DFT results

When the W-O pair (W<sub>Hf</sub>–O<sub>i</sub>) in monoclinic HfO<sub>2</sub> [P2<sub>1</sub>/c, #14] (charge +1, spin 1/2, about C1 symmetry, nucleus: W with 7 O at 1.87 to 2.29 Å, part of the defect, 3.72 Å from the atom with the most spin) is calculated with r²SCAN on HSE06 geometries (remark: transition-metal guests' couplings missed their lab check; this charge is never the stable one; the isotropic part lacks core polarization; in a test radical the isotropic part was over 25% off the all-electron value), the dipolar hyperfine constant T(¹⁸³W) (A∥ = A<sub>iso</sub> + 2T) is -0.12 MHz.
When the reaction Al(CH3)3* + MoF6* → Al(CH3)3F* + MoF5* on Mo(111) is calculated with harmonic transition-state theory on rev-vdW-DF2 (remark: this method missed its lab check on barriers; the path may rise further; only an estimate, as no saddle converged; further bonds break past the saddle), the lg(k<sub>rev</sub>/s⁻¹) at 300 °C, site-normalised, unit coverages is 1.0.
We ran r²SCAN ΔSCF on r²SCAN+rVV10 geometries on a C atom (in C11H20O2; bonded to O and 2 C, and to C of the surface) of reacted 2,2,6,6-tetramethyl-3,5-heptanedione (enol) (turned into C12H23O2 (with CH3 from the slab, on Si)) on amorphous SiO<sub>2</sub> surface with OSiMe3 and OH densities of 2.1 and 2.1 nm⁻², respectively (θ = 0.69 nm⁻²) (remark: not checked against measurements; one small patch, and a learned potential made the glass; the surface is metastable, as it has a lower form; other products may be lower) and found that its core-level C 1s binding-energy shift (relative to C bonded to O and 2 C in gaseous Hthd, 1.25, 1.43 and 1.53 Å from its heavy neighbours) is -1.21 eV, its initial-state part of the C 1s shift (relative to C bonded to O and 2 C in gaseous Hthd, 1.25, 1.43 and 1.53 Å from its heavy neighbours) is -0.51 eV and its final-state (screening) part of the C 1s shift (relative to C bonded to O and 2 C in gaseous Hthd, 1.25, 1.43 and 1.53 Å from its heavy neighbours) is -0.70 eV.
When interstitial H next to interstitial H in zinc-blende AlAs [F-43m] (charge 0, nearly D2d symmetry) is calculated with DFT (r2SCAN), the bond length r(H–H) in the defect center (64-site supercell, one k point) is 0.759 angstrom and the net spin magnetic moment is 0 μ_B.
We ran DFT (r2SCAN) on C on O's site next to Sr on Zr's site in monoclinic ZrO2 [P21/c] (charge 0, on the O site with 3 Zr at 2.05 to 2.16 Å) and found that its Bader effective charge of an individual O atom at a distance of 2.9 Å from the defect center is -1.32 e, its Bader effective charge of an individual O atom at a distance of 3.0 Å from the defect center is -1.31 e, its Bader effective charge of an individual O atom at a distance of 3.1 Å from the defect center is -1.32 e, its mean QTAIM charge q(O) of 2 atoms 3.2 Å from the centre of the defect is -1.34 e, its Bader effective charge of an individual Zr atom at a distance of 3.7 Å from the defect center is 2.61 e and its mean QTAIM charge q(O) of 2 atoms 3.8 Å from the centre of the defect is -1.35 e.
We ran PBEsol on HSE06 geometries on Ga on Si's site next to interstitial Cr in diamond cubic Si [Fd-3m] (charge +1, spin 2, about Cs symmetry, nucleus: Cr with 1 Ga at 2.46 Å and 9 Si at 2.52 to 2.82 Å, part of the defect and with the most spin) (remark: transition-metal guests' couplings missed their lab check; the orbital term is left out, and may be large) and found that its A<sub>iso</sub>(⁵³Cr) is 14.2 MHz and its anisotropic hyperfine constant b of ⁵³Cr (A∥ = a + 2b) is -2.31 MHz.
When the recoil ejection of Cu from the surface of (111)-oriented copper with 9.1 × 10¹⁴ chlorine atoms/cm² added to its bare surface (single MD trajectory, 7.485 eV outward normal recoil of Cu (9 Cu-Cu, 3 Cu-Cl surface bonds, depth 1.60 Å below the top atom), cell area 0.66 nm², 0 K) is calculated with r²SCAN molecular dynamics, the peak restoring force on Cu is 1.98 eV/Å, the upward displacement of the Cu atom at maximum force is 3.63 angstrom, the polar angle of the outgoing velocity as the Cu comes free is 0 degrees, the kinetic energy of Cu parallel to the surface at the moment of escape is 0.00 eV, the slab kinetic energy as the Cu atom clears the surface is 0.70 eV and the largest displacement of any substrate atom when the copper atom breaks free of the surface is 0.60 angstrom.
When a Fe-on-Si substitution (FeSi) in 4H-SiC (Si(h) site, total magnetization 4 μ_B (q = 0) and 5 μ_B (q = -1)) is calculated with DD-r²SCAN + one-dimensional multiphonon theory with HSE06 coupling (remark: from an extrapolated curve; other routes probably dominate; such values missed their lab check badly, and real capture can be far faster), the hole-capture cross section of the -1 charge state at 300 K, direct multiphonon process is 3.2e-16 cm².